Simulation summary

Mn5MgSe6 (C2/m)
functional: r²SCAN
electrons per atom (filled shells, Mn 3d): 5.3
band centre from the valence band top (filled shells, Mn 3d): -3.05 eV
electrons per atom (filled shells, Se 4p): 5.2
band centre from the valence band top (filled shells, Se 4p): -3.09 eV

sodium tetrathiostannate (P-421c)
functional: r²SCAN
electrons per atom (filled shells, Sn 5s): 1.1
band centre from the valence band top (filled shells, Sn 5s): -7.67 eV
electrons per atom (filled shells, Sn 5p): 2.0
electrons per atom (filled shells, S 3p): 5.0
band centre from the valence band top (filled shells, S 3p): -1.32 eV

InNi9Mn2 (P4/mmm)
functional: r²SCAN
electrons per atom (filled shells, In 5p): 2.6
band centre from the Fermi level (filled shells, In 5p): -4.10 eV

Zn5YCa4 (P4/mmm)
functional: r²SCAN
electrons per atom (filled shells, Y 4d): 2.7
band centre from the Fermi level (filled shells, Y 4d): -1.69 eV
electrons per atom (filled shells, Zn 3d): 10
band centre from the Fermi level (filled shells, Zn 3d): -7.16 eV

Yb3B5O12 (Pmna)
functional: r²SCAN
electrons per atom (filled shells, O 2p): 4.9
band centre from the valence band top (filled shells, O 2p): -3.39 eV

Sc6MgSb2 (P-62m)
functional: r²SCAN
electrons per atom (filled shells, Sc 3d): 1.9
band centre from the Fermi level (filled shells, Sc 3d): -1.17 eV
electrons per atom (filled shells, Sb 5s): 1.6
band centre from the Fermi level (filled shells, Sb 5s): -9.97 eV
electrons per atom (filled shells, Sb 5p): 4.0
band centre from the Fermi level (filled shells, Sb 5p): -3.25 eV

CuInAl (P4/nmm)
functional: r²SCAN
electrons per atom (filled shells, Cu 3d): 9.7
band centre from the Fermi level (filled shells, Cu 3d): -3.96 eV
electrons per atom (filled shells, In 5s): 1.1
band centre from the Fermi level (filled shells, In 5s): -5.97 eV
electrons per atom (filled shells, In 5p): 2.2
band centre from the Fermi level (filled shells, In 5p): -3.58 eV

ZnCuCa4 (P4/mmm)
functional: r²SCAN
electrons per atom (filled shells, Cu 3d): 9.9
band centre from the Fermi level (filled shells, Cu 3d): -2.79 eV
electrons per atom (filled shells, Zn 3d): 10
band centre from the Fermi level (filled shells, Zn 3d): -7.16 eV

C10H5BrCl2N2 (P21)
functional: r2SCAN+rVV10
electrons per atom (filled shells, Br 4p): 5.0
band centre from the valence band top (filled shells, Br 4p): -2.07 eV
electrons per atom (filled shells, Cl 3p): 5.0
band centre from the valence band top (filled shells, Cl 3p): -2.71 eV

Cs2ZnRu(CN)6 (Fm-3m)
functional: r²SCAN
electrons per atom (filled shells, Cs 5p): 6.0
band centre from the valence band top (filled shells, Cs 5p): -7.62 eV
electrons per atom (filled shells, Zn 3d): 9.9
band centre from the valence band top (filled shells, Zn 3d): -4.42 eV
electrons per atom (filled shells, Ru 4d): 7.0
band centre from the valence band top (filled shells, Ru 4d): -2.07 eV

Na2KAt3 (I4/mmm)
functional: r2SCAN+rVV10
electrons per atom (filled shells, K 3p): 6.0
band centre from the valence band top (filled shells, K 3p): -12.59 eV
electrons per atom (filled shells, At 6p): 5.7
band centre from the valence band top (filled shells, At 6p): -0.88 eV

Ba2Ga5Al3 (Ibam)
functional: r²SCAN
electrons per atom (filled shells, Ba 5p): 5.9
band centre from the Fermi level (filled shells, Ba 5p): -13.65 eV
electrons per atom (filled shells, Ga 4s): 1.1
band centre from the Fermi level (filled shells, Ga 4s): -6.40 eV
electrons per atom (filled shells, Ga 4p): 2.4
band centre from the Fermi level (filled shells, Ga 4p): -3.02 eV

C14H12Br2CoO6 (C2/c)
functional: r2SCAN+rVV10
electrons per atom (filled shells, O 2p): 4.8
band centre from the valence band top (filled shells, O 2p): -5.43 eV
electrons per atom (filled shells, Br 4p): 5.0
band centre from the valence band top (filled shells, Br 4p): -3.43 eV

ZrAsH (P-6m2)
functional: r²SCAN
electrons per atom (filled shells, Zr 4d): 3.0
band centre from the Fermi level (filled shells, Zr 4d): -3.52 eV
electrons per atom (filled shells, As 4s): 1.5
band centre from the Fermi level (filled shells, As 4s): -11.22 eV
electrons per atom (filled shells, As 4p): 3.7
band centre from the Fermi level (filled shells, As 4p): -3.04 eV

Cu2MgLaGe2 (P-3m1)
functional: r²SCAN
electrons per atom (filled shells, La 5d): 2.3
band centre from the Fermi level (filled shells, La 5d): -2.27 eV
electrons per atom (filled shells, La 4f): 0.2
band centre from the Fermi level (filled shells, La 4f): -1.54 eV
electrons per atom (filled shells, Cu 3d): 9.7
band centre from the Fermi level (filled shells, Cu 3d): -3.30 eV

SnGaInY (Pmmm)
functional: r²SCAN
electrons per atom (filled shells, Sn 5p): 2.6
band centre from the Fermi level (filled shells, Sn 5p): -3.12 eV

Ga9Co3Ho2 (Cmcm)
functional: r²SCAN
electrons per atom (filled shells, Ho 5d): 2.4
band centre from the Fermi level (filled shells, Ho 5d): -2.83 eV
electrons per atom (filled shells, Co 3d): 8.0
band centre from the Fermi level (filled shells, Co 3d): -1.46 eV
electrons per atom (filled shells, Ga 4s): 1.0
band centre from the Fermi level (filled shells, Ga 4s): -6.67 eV

AuBaSb (P63/mmc)
functional: r2SCAN+rVV10
electrons per atom (filled shells, Ba 5p): 6.0
band centre from the Fermi level (filled shells, Ba 5p): -14.11 eV
electrons per atom (filled shells, Au 5d): 9.8
band centre from the Fermi level (filled shells, Au 5d): -4.98 eV
electrons per atom (filled shells, Sb 5s): 1.8
band centre from the Fermi level (filled shells, Sb 5s): -9.68 eV

KCuPuTeS2 (P21/m)
functional: r2SCAN+rVV10
electrons per atom (filled shells, K 3p): 6.0
band centre from the Fermi level (filled shells, K 3p): -13.91 eV
electrons per atom (filled shells, Cu 3d): 9.7
band centre from the Fermi level (filled shells, Cu 3d): -2.39 eV
electrons per atom (filled shells, Pu 6d): 2.3
electrons per atom (filled shells, Pu 5f): 5.1

NiLaGe (I41md)
functional: r²SCAN
electrons per atom (filled shells, Ge 4s): 1.4
band centre from the Fermi level (filled shells, Ge 4s): -8.52 eV
electrons per atom (filled shells, Ge 4p): 3.1
band centre from the Fermi level (filled shells, Ge 4p): -2.39 eV

Pt9Hf2Sb (P4/mmm)
functional: r²SCAN
electrons per atom (filled shells, Hf 5d): 2.9
band centre from the Fermi level (filled shells, Hf 5d): -4.41 eV
electrons per atom (filled shells, Pt 5d): 9.0
band centre from the Fermi level (filled shells, Pt 5d): -3.97 eV
electrons per atom (filled shells, Sb 5s): 1.7
band centre from the Fermi level (filled shells, Sb 5s): -10.67 eV

IrPdLaO6 (P-31c)
functional: r²SCAN
electrons per atom (filled shells, La 5d): 1.0
band centre from the valence band top (filled shells, La 5d): -4.16 eV
electrons per atom (filled shells, La 4f): 0.2
band centre from the valence band top (filled shells, La 4f): -2.93 eV
electrons per atom (filled shells, Pd 4d): 7.9
band centre from the valence band top (filled shells, Pd 4d): -4.42 eV

In2Zr8C3N3 (P-3m1)
functional: r²SCAN
electrons per atom (filled shells, Zr 4d): 2.7
band centre from the Fermi level (filled shells, Zr 4d): -3.18 eV
electrons per atom (filled shells, In 5s): 1.2
band centre from the Fermi level (filled shells, In 5s): -5.46 eV
electrons per atom (filled shells, In 5p): 2.2
band centre from the Fermi level (filled shells, In 5p): -2.50 eV

SnCo2La2 (Cmmm)
functional: r²SCAN
electrons per atom (filled shells, Sn 5s): 1.4
band centre from the Fermi level (filled shells, Sn 5s): -7.19 eV
electrons per atom (filled shells, Sn 5p): 2.9
band centre from the Fermi level (filled shells, Sn 5p): -1.85 eV